GGA-PBEsol predicts that monoclinic CaFeTaO5 (C2/c) has an onset of the high-absorption region (α ≥ 10/μm) of 2.462 eV, a reflectivity at 589 nm of 21.45 %, a refractive index n (λ = 589 nm) of 2.706, an absorption index k at 589 nm of 0.216, a refractive index n (λ = 193 nm) of 1.706 and an absorption index k at 193 nm of 1.251.
r²SCAN predicts that a neutral tellurium vacancy defect (next to 3 Cd and 3 Pb) in monoclinic Pb4CdSTe4 (C2/m) (30-atom simulation cell, with respect to the elemental phases) has a formation energy E_f of 2.17 eV.
r²SCAN gives Y2NiPdAs2 (Pmc21) (remark: doubtful) a D(E) averaged from about 0.4 eV below to about 0.4 eV above EF of 0.346 states/eV per atom.
GGA-PBEsol gives a chlorine atom occupying a selenium lattice site (site 2 of 4) in a sheet of Hf2ZrTiSe8 (sublattice concentration 1/16) a work function Φ of 5.09 eV.
LDA gives an iodine atom occupying a tellurium lattice site (site 1 of 2) in triclinic Sc6As2Te3Se (P-1) (sublattice concentration 1/9) a D(E) averaged from about 0.4 eV below to about 0.4 eV above EF of 0.541 states/eV per atom.
r²SCAN predicts that the (110) surface of Fe4IrAl5 (P4/mmm) (8.2 Å film) has a specific surface energy of 1.44 J/m².
GGA-PBEsol predicts that monoclinic Ti5FeN6 (C2/m) (remark: not the ground state; without LO-TO splitting) has a maximum zone-center phonon frequency (no LO-TO splitting) of 620 cm-1.
r²SCAN predicts that the (100) surface of LaPtGe3 (P2/m) (12.7 Å film) has a work function Φ of 4.14 eV.
HISS gives the (0001) facet of bcc V (10.6 Å thick layer) (remark: doubtful: it includes the strain energy of another functional's geometry) a specific surface energy of 2.83 J/m². When V (bcc, Im-3m) is measured, the mean surface energy is 2.5 J/m².
GGA-PBEsol predicts that monoclinic Zn2SnAs3 (Cc) has a D(E) averaged from about 0.4 eV below to about 0.4 eV above EF of 0.380 states/eV per atom.
r²SCAN predicts that SrLaAgTe3 (P21/m) has a mean nearest-neighbour (NN) distance of strontium for a coordination number of 6 of 3.306 Å.
r²SCAN gives the (10-10) facet of hexagonal TiPo (P63/mmc) (6.5 Å thick layer) an average nearest-neighbor distance of 2.892 Å, a slab thickness d between the centres of the outermost atoms of 5.277 Å and a closest atom–atom distance of 2.888 Å.
LDA predicts that Ba2SrTaO6 (P21/c) has a D(E) averaged from about 0.4 eV below to about 0.4 eV above EF of 0.950 states/eV per atom.
PBEsol+D3(BJ) predicts that cubic Cu3BiO4 (Pm-3n) has a D(E) averaged from about 0.4 eV below to about 0.4 eV above EF of 0.410 states/eV per atom.
GGA-PBEsol gives Mn5Fe (Cmmm) (remark: doubtful) a longitudinal sound velocity vl (polycrystalline) of 6.549 km/s, a shear sound speed (polycrystalline) of 3.849 km/s and a Debye temperature from elastic constants of 578.7 K.
r2SCAN+rVV10 predicts that a tellurium atom occupying a gallium lattice site in chalcopyrite AgGaSe2 (I-42d) (25% Te substitution) has a total magnetization of the cell of 1 μB and a highest spin magnetic moment among all atomic sites of 0.278 μB.
r²SCAN predicts that hexagonal CeHg3 (P63/mmc) has a D(E) averaged from about 0.2 eV below to about 0.2 eV above EF of 1.161 states/eV per atom, a spin polarization near the Fermi level of 34.92 % and a highest spin magnetic moment among all atomic sites of 1.027 μB.
r²SCAN predicts that Ag substituting for Pt in Rh2Pt (P-3m1) (1 in 9) has a D(E) averaged from about 0.4 eV below to about 0.4 eV above EF of 1.466 states/eV per atom.
r2SCAN+rVV10 gives triclinic Sr4Ni4SbAs3N2 (P1) (remark: doubtful: it includes the strain energy of another functional's geometry) a formation energy of -0.76 eV per atom.
r²SCAN predicts that the (10-11) facet of rhombohedral Ag2Cu2In (R-3m) (5.0 Å thick layer) has an average nearest-neighbor distance of 2.575 Å, a slab thickness d between the centres of the outermost atoms of 3.677 Å and a closest atom–atom distance of 2.412 Å.
r²SCAN gives Ti2FeCoSb2 (I-42d) (remark: doubtful: it includes the strain energy of another functional's geometry) a formation energy of -0.49 eV per atom.
r2SCAN+SOC gives a neutral antimony vacancy defect (site 1 of 2) in tetragonal Ca8Sb5Te (I-4) (28-atom simulation cell, with respect to the elemental phases) (remark: doubtful: it includes the strain energy of another functional's geometry) a formation energy E_f of 1.77 eV.
r2SCAN+D3(BJ)-ATM predicts that the (110) facet of tetragonal Pt2Pd (I4/mmm) (9.8 Å thick layer) has a work function Φ of 5.47 eV.
r²SCAN predicts that triclinic CsSnSe3 (P-1) has a computed lowest direct band-gap energy E_dir of 1.670 eV.